We ran MS2 on Ag1 Cu1 [No. 123] (+3% strain applied along the [001] axis) and found that its DOS within ~0.2 eV of E_F is 0.266 states/eV per atom and its mean Fermi velocity ⟨v_F⟩ is 10.42 10⁵ m/s.
When MgAg2 [Cmcm] (at 4 GPa) is calculated with GGA-PBEsol, the DOS within ~0.2 eV of E_F is 0.313 states/eV per atom.
When FeCo4Ni [P3m1] (+1% biaxial strain in the (0001) plane, other dimensions held) is calculated with GGA-PBEsol, the DOS within ~0.2 eV of E_F is 0.916 states/eV per atom, the DOS spin polarization near E_F is -57.46 %, the largest single-site spin moment (m_max) is 2.352 μ_B, the E(ε) − E(0) is 3.105 meV atom⁻¹ and the mean biaxial stress (tension positive) is 5.187 GPa.
When Ge2 Mg1 Y2 [No. 127] is calculated with DFT-LDA, the DOS within ~0.2 eV of E_F is 0.290 states/eV per atom.
We ran GGA-PBE on BaSrMo2O6 [P4/mmm] (-2.4% biaxial strain in the (001) plane) and found that its DOS within ~0.2 eV of E_F is 0.367 states/eV per atom and its mean biaxial stress (tension positive) is -10.45 GPa.
When Ba2 F2 Fe2 O1 S2 [No. 139] (-2.4% strain applied along the [001] axis) is calculated with GGA-PBE (remark: doubtful: the average over energy may be far from the value at the Fermi level itself, and can even change the other way), the DOS within ~0.2 eV of E_F is 0.315 states/eV per atom and the DOS spin polarization near E_F is -48.43 %.
When Co2 Ru1 Si6 [No. 164] (+2% (11-20) biaxial strain, out-of-plane dimension fixed) is calculated with optB88-vdW, the DOS within ~0.2 eV of E_F is 0.383 states/eV per atom.
We ran r2SCAN+rVV10 on L12 TiPd3 [No. 221] (using the FePd3 cell parameters) (remark: doubtful) and found that its DOS within ~0.2 eV of E_F is 0.286 states/eV per atom.
We ran GGA-PBEsol on Mo1 Ni1 P1 [No. 189] (using the MnNiP cell parameters) and found that its DOS within ~0.2 eV of E_F is 0.651 states/eV per atom.
When Ni3 Pd1 [No. 65] is calculated with GGA-PBE, the DOS within ~0.2 eV of E_F is 1.583 states/eV per atom, the DOS spin polarization near E_F is -78.88 % and the largest single-site spin moment (m_max) is 0.764 μ_B.
We ran r2SCAN+SOC on C1 N1 Sc2 [No. 123] and found that its DOS within ~0.2 eV of E_F is 0.431 states/eV per atom and its mean Fermi velocity ⟨v_F⟩ is 5.337 10⁵ m/s.
We ran GGA-PBE on BaSrNb2O6 [P4/mmm] (at 3 GPa) and found that its DOS within ~0.2 eV of E_F is 0.252 states/eV per atom.
We ran GGA-PBEsol on C5 Hf3 Nb2 [No. 166] (at 2.5 GPa) and found that its DOS within ~0.2 eV of E_F is 0.289 states/eV per atom.
When Zr2CN [R-3m] (on the lattice of Ti2CN) is calculated with RPBE, the DOS within ~0.2 eV of E_F is 0.216 states/eV per atom and the mean Fermi velocity ⟨v_F⟩ is 9.104 10⁵ m/s.
When A15 Nb3Os [No. 223] is calculated with TPSS, the DOS within ~0.2 eV of E_F is 0.658 states/eV per atom.
We ran GGA-PBE on beta-PtAl and found that its DOS within ~0.2 eV of E_F is 0.334 states/eV per atom and its mean Fermi velocity ⟨v_F⟩ is 10.11 10⁵ m/s.
We ran DFT-LDA on Nb1 Se1 Te1 [No. 186] and found that its DOS within ~0.2 eV of E_F is 1.016 states/eV per atom.
We ran RPBE on Cu1 Hg1 Na1 [No. 187] (remark: doubtful: it relaxed to a cell whose proportions differ from the given one's by over 8%) and found that its DOS within ~0.2 eV of E_F is 0.371 states/eV per atom, its mean Fermi velocity ⟨v_F⟩ is 8.890 10⁵ m/s, its Hill-averaged shear modulus G_H is 17.12 GPa, its VRH-averaged elastic modulus E is 44.74 GPa, its elastic stiffness constant C11 is 97.07 GPa and its elastic stiffness constant C12 is 45.43 GPa.
When Ru2Ni [P4/nmm] (-2% biaxial strain in the (100) plane) is calculated with r²SCAN, the DOS within ~0.2 eV of E_F is 1.218 states/eV per atom, the E(ε) − E(0) is 18.83 meV atom⁻¹ and the mean biaxial stress (tension positive) is -11.80 GPa.
When Au3 In2 [No. 164] (+2% (0001) biaxial strain, out-of-plane dimension fixed) is calculated with PBE+D3, the DOS within ~0.2 eV of E_F is 0.304 states/eV per atom.
We ran GGA-PBE on SrFe2PbO6 [P4/mmm] and found that its DOS within ~0.2 eV of E_F is 0.229 states/eV per atom, its DOS spin polarization near E_F is -18.83 % and its largest single-site spin moment (m_max) is 2.594 μ_B.
We ran GGA-PBE on nickeline (NiAs) (under biaxial strain of -1% in the (10-10) plane) and found that its DOS within ~0.2 eV of E_F is 0.569 states/eV per atom, its mean Fermi velocity ⟨v_F⟩ is 5.339 10⁵ m/s, its E(ε) − E(0) is 1.447 meV atom⁻¹ and its mean biaxial stress (tension positive) is -1.583 GPa.
When Cr1 Hf2 N5 Nb2 [No. 139] is calculated with GGA-PBE, the DOS within ~0.2 eV of E_F is 0.440 states/eV per atom, the DOS spin polarization near E_F is 14.25 % and the largest single-site spin moment (m_max) is 2.181 μ_B.
We ran DFT-LDA on Cd1 Sn1 Te2 [No. 99] and found that its DOS within ~0.2 eV of E_F is 0.400 states/eV per atom and its mean Fermi velocity ⟨v_F⟩ is 4.664 10⁵ m/s.